Computed values

HCO adsorbed on Al/Cu-terminated θ-CuAl2(101) by rev-vdW-DF2 (remark: the surface itself rearranges) => net Bader charge of the adsorbate -2.07 e, ΔΦ_ads at an area of 1.41 nm² per adsorbate -0.15 eV, upper end of the adsorbate's harmonic vibrational spectrum 2986 cm-1
CH4 adsorbed on GaN(10-10), with one NH2 on each top Ga and one H on each top N, coverage 1.01 per nm², intact by r²SCAN+rVV10 => net Bader charge of the adsorbate -0.01 e, adsorption-induced change in vacuum level, ΔE_vac -0.02 eV
C(CHC)CH(O)CHCHCH ring adsorbed on Rh(100) by rev-vdW-DF2 => net Bader charge of the adsorbate -0.88 e, ΔΦ_ads at an area of 1.16 nm² per adsorbate -0.85 eV, upper end of the adsorbate's harmonic vibrational spectrum 3084 cm-1
NH3 adsorbed on Ir(111) precovered with 1.9 hfac per nm², 1.61 nm² cell, hfac: hexafluoroacetylacetonate by rev-vdW-DF2 => net Bader charge of the adsorbate 0.28 e, ΔWF on adsorption -0.39 eV, upper end of the adsorbate's harmonic vibrational spectrum 3409 cm-1
CoH(PF3) on the mixed cobalt/silicon-terminated CoSi2 (110) surface by rev-vdW-DF2 => net Bader charge of the adsorbate -0.37 e, ΔΦ_ads at an area of 1.21 nm² per adsorbate -0.01 eV, upper end of the adsorbate's harmonic vibrational spectrum 1235 cm-1
MoF6 adsorbed on Mo(321) already carrying 16.2 B adatoms per square nanometre, supercell area of 1.11 nm² by rev-vdW-DF2 (remark: the search may have missed a lower arrangement of the layer) => net Bader charge of the adsorbate -1.29 e, ΔWF on adsorption 0.81 eV, upper end of the adsorbate's harmonic vibrational spectrum 667 cm-1
AlI3 adsorbed on the mixed aluminum/cobalt-terminated (110) face of CoAl already covered with 3.3 iodine atoms per square nanometer, supercell area of 0.91 nm² by rev-vdW-DF2 => net Bader charge of the adsorbate 0.08 e, ΔWF on adsorption 0.46 eV, upper end of the adsorbate's harmonic vibrational spectrum 390 cm-1
H2O2 adsorbed on hydroxylated β-Ga2O3(010), with 5.8 terminal OH and 5.8 bridging OH per nm², coverage 0.73 per nm², intact by r²SCAN+rVV10 => net Bader charge of the adsorbate -0.02 e, adsorption-induced change in vacuum level, ΔE_vac 0.13 eV
CH3CH2I* on dmpd-precovered Ru(0001) (1.3 dmpd/nm²), 1.59 nm² cell, dmpd: 2,4-dimethylpentadienyl by rev-vdW-DF2 => net Bader charge of the adsorbate 0.03 e, ΔWF on adsorption -0.33 eV, upper end of the adsorbate's harmonic vibrational spectrum 3029 cm-1
SiCl2I on the mixed silicon/titanium-terminated Ti5Si3 (0001) surface by rev-vdW-DF2 (remark: the program warned about an electronic state) => net Bader charge of the adsorbate -0.92 e, ΔΦ_ads at an area of 1.44 nm² per adsorbate 0.02 eV, upper end of the adsorbate's harmonic vibrational spectrum 421 cm-1
AsH3 on non-crystalline HfO2 with 6.7 F per nm², molecularly adsorbed at 0.84 per nm² by r²SCAN+rVV10 (remark: one small patch, and a learned potential made the glass; the surface is metastable, as it has a lower form; a bond of the surface opens) => net Bader charge of the adsorbate 0.13 e, adsorption-induced change in vacuum level, ΔE_vac -0.50 eV
CH3CH(CH3)NH adsorbed on the NiSi (010) facet terminated by nickel and silicon (b axis shortest, c axis longest) by rev-vdW-DF2 => net Bader charge of the adsorbate -0.75 e, ΔΦ_ads at an area of 1.16 nm² per adsorbate -0.79 eV, upper end of the adsorbate's harmonic vibrational spectrum 3218 cm-1
NO-adsorbed hydroxylated bixbyite In2O3 (111) surface, 3.4 bridging OH groups/nm², molecularly adsorbed at 0.56 per nm² by r²SCAN+rVV10 => net Bader charge of the adsorbate -0.06 e, adsorption-induced change in vacuum level, ΔE_vac 0.00 eV, absolute value of the Hirshfeld magnetic moment on the adsorbate 0.91 μ_B
CH2NH2 adsorbed on Al-terminated NiAl(100) by rev-vdW-DF2 => net Bader charge of the adsorbate -0.84 e, ΔΦ_ads at an area of 1.0 nm² per adsorbate -0.58 eV, upper end of the adsorbate's harmonic vibrational spectrum 3356 cm-1
Si2H6 at Si-terminated MoSi2(112) (tetragonal polymorph) precovered by 2.4 (CH3)3CN per nm², supercell area of 1.65 nm² by rev-vdW-DF2 => net Bader charge of the adsorbate 0.00 e, ΔWF on adsorption 0.07 eV, upper end of the adsorbate's harmonic vibrational spectrum 2163 cm-1
Co(acac)3 adsorbed on Co/Si-terminated CoSi(100) precovered with 2.6 CH3 per nm², 1.56 nm² cell, acac: acetylacetonate by rev-vdW-DF2 => net Bader charge of the adsorbate -0.89 e, ΔWF on adsorption -0.99 eV, upper end of the adsorbate's harmonic vibrational spectrum 3119 cm-1
SiH2(NEt2)2 adsorbed on bare TiN(111), ending in Ti, molecularly adsorbed at 0.68 per nm² by r²SCAN+rVV10 (remark: the slab's magnetism is unchecked; the slab's magnetism is probably much exaggerated; at best metastable, as a reacted form is lower in r2SCAN+rVV10) => net Bader charge of the adsorbate -1.34 e, adsorbate-induced work-function shift, Δφ -0.93 eV, absolute value of the Hirshfeld magnetic moment on the adsorbate 0.42 μ_B
SiCl4 on Si-terminated NiSi2(111) with 5.2 preadsorbed CH2CHCH2 per nm², supercell area of 1.15 nm² by rev-vdW-DF2 (remark: the surface itself rearranges; the layer has a lower arrangement that the search missed; the search may have missed a lower arrangement of the layer) => net Bader charge of the adsorbate -0.01 e, ΔWF on adsorption -0.05 eV, upper end of the adsorbate's harmonic vibrational spectrum 589 cm-1
HCl on Si-terminated NbSi2(10-12) with 9.1 Cl atoms per nm² preadsorbed, supercell area of 1.53 nm² by rev-vdW-DF2 (remark: the surface itself rearranges; the layer rearranges into a lower form than its reference; the search may have missed a lower arrangement of the layer; may include a further rebuilding of the surface) => net Bader charge of the adsorbate -0.01 e, ΔWF on adsorption 0.26 eV, upper end of the adsorbate's harmonic vibrational spectrum 2755 cm-1
SiH4 on Ru/Si-terminated RuSi(110) (CsCl type) with 8.2 Cl/nm² precoverage, supercell area of 0.97 nm² by rev-vdW-DF2 (remark: the surface itself rearranges; the layer has a lower arrangement that the search missed; the search may have missed a lower arrangement of the layer) => net Bader charge of the adsorbate 0.18 e, ΔWF on adsorption -0.30 eV, upper end of the adsorbate's harmonic vibrational spectrum 2212 cm-1
CH3C(C)C(C)CH2 on the mixed aluminum/ruthenium-terminated RuAl (110) surface by rev-vdW-DF2 => net Bader charge of the adsorbate -1.56 e, ΔΦ_ads at an area of 1.01 nm² per adsorbate -0.44 eV, upper end of the adsorbate's harmonic vibrational spectrum 3111 cm-1
freestanding WS2 monolayer with adsorbed RuO4, molecularly adsorbed at 0.72 per nm² by r²SCAN+rVV10 => net Bader charge of the adsorbate -0.09 e, adsorption-induced change in vacuum level, ΔE_vac 0.10 eV
NF3 on clean Cu2O(111), molecularly adsorbed at 0.81 per nm² by r²SCAN+rVV10 (remark: at best metastable, as a reacted form is lower in r2SCAN+rVV10) => net Bader charge of the adsorbate -0.06 e, adsorption-induced change in vacuum level, ΔE_vac -0.24 eV
acetylacetone (enol) adsorbed on hydroxylated α-Al2O3(1-102), with 4.1 terminal OH and 4.1 bridging OH per nm², molecularly adsorbed at 0.82 per nm² by r²SCAN+rVV10 (remark: at best metastable, as a reacted form is lower in r2SCAN+rVV10) => net Bader charge of the adsorbate -0.06 e, adsorption-induced change in vacuum level, ΔE_vac -0.78 eV
SiH3SiHSiH3 on Si-terminated TaSi2(10-12) with 7.9 preadsorbed CH3O per nm², supercell area of 1.53 nm² by rev-vdW-DF2 (remark: the surface itself rearranges; the layer rearranges into a lower form than its reference; the layer has a lower arrangement that the search missed; the search may have missed a lower arrangement of the layer; may include a further rebuilding of the surface) => net Bader charge of the adsorbate -0.70 e, ΔWF on adsorption 0.37 eV, upper end of the adsorbate's harmonic vibrational spectrum 2126 cm-1
Al(CH3CH(CH2)CH3)3 adsorbed on Al/Sc-terminated Al3Sc(111) precovered with 15.3 Al per nm², supercell area of 2.03 nm² by rev-vdW-DF2 (remark: the surface itself rearranges; an adsorbed state may be short-lived) => net Bader charge of the adsorbate -0.36 e, ΔWF on adsorption -0.17 eV, upper end of the adsorbate's harmonic vibrational spectrum 3002 cm-1
trimethylchlorosilane adsorbed on clean TaC(100), molecularly adsorbed at 0.78 per nm² by r²SCAN+rVV10 (remark: at best metastable, as a reacted form is lower in r2SCAN+rVV10) => net Bader charge of the adsorbate -0.04 e, adsorbate-induced work-function shift, Δφ -0.77 eV
Si3H8 adsorbed on Si-terminated PtSi(011) (axes b < a < c) precovered with 5.1 F per nm², 1.58 nm² cell by rev-vdW-DF2 (remark: it may split as it lands) => net Bader charge of the adsorbate 0.17 e, ΔWF on adsorption -0.49 eV, upper end of the adsorbate's harmonic vibrational spectrum 2188 cm-1
Rh(PF3) on the Al/Rh-terminated (110) surface of RhAl at an initial Al(CH3) coverage of 4.0 nm⁻², supercell area of 1.01 nm² by rev-vdW-DF2 => net Bader charge of the adsorbate -1.91 e, ΔWF on adsorption 0.74 eV, upper end of the adsorbate's harmonic vibrational spectrum 809 cm-1
TiI4 adsorbed on Al-terminated γ-TiAl(110) precovered with 8.8 CH3 per nm², supercell area of 1.37 nm² by rev-vdW-DF2 (remark: the surface itself rearranges; the layer rearranges into a lower form than its reference; the layer has a lower arrangement that the search missed; the search may have missed a lower arrangement of the layer; may include a further rebuilding of the surface; the layer is metastable) => net Bader charge of the adsorbate -0.23 e, ΔWF on adsorption 0.48 eV, upper end of the adsorbate's harmonic vibrational spectrum 314 cm-1
adsorption of NF3 on fluorinated anatase TiO2(101) bearing 5.2 terminal and 5.2 bridging F per nm², molecularly adsorbed at 0.86 per nm² by r²SCAN+rVV10 => net Bader charge of the adsorbate 0.00 e, adsorption-induced change in vacuum level, ΔE_vac 0.03 eV
CH3CH(CH3)O adsorbed on Co(0001) by rev-vdW-DF2 => net Bader charge of the adsorbate -0.54 e, ΔΦ_ads at an area of 0.85 nm² per adsorbate -0.86 eV, upper end of the adsorbate's harmonic vibrational spectrum 3014 cm-1